Compound & Space group & Method & G$_{H}$ [GPa] & Hill-averaged Young's modulus [GPa] & Maximum phonon frequency at Γ (simulation cell) [cm⁻¹] & Polycrystalline Poisson's ratio ν (Hill average) & Polycrystalline longitudinal elastic wave velocity v$_{l}$ [km s⁻¹] & Shear sound speed (polycrystalline) [km s⁻¹] \\
\hline
Ta$_{5}$Mo & Cmmm, no. 65 & PET-OMAD-S (machine-learned potential) & 31.70 & 89.97 & 198.9 & 0.419 & 3.762 & 1.404 \\